Calculated properties

Compound; Symmetry; Theory; Result
Ag3SeF; R3; r2SCAN+D3(BJ); average electron effective mass 0.51 m_0
CuAu-type copper indium sulfide; -; r2SCAN meta-GGA; lowest optical-branch frequency at the BZ center (negative for an imaginary mode) 66.34 cm⁻¹